First-principles data

Compound, Space group, Theory, Number of electrons in occupied 5d states per Hf atom, DOS-weighted average of E − EF over occupied Hf 5d states [eV], Number of electrons in occupied 4d states per Zr atom, DOS-weighted average of E − EF over occupied Zr 4d states [eV], Number of electrons in occupied 3d states per Ti atom, DOS-weighted average of E − EF over occupied Ti 3d states [eV]
Hf2ZrTi3N6 (hafnium zirconium titanium nitride), C2/m, r²SCAN, 2.3, -5.02, 2.5, -4.57, 2.5, -3.65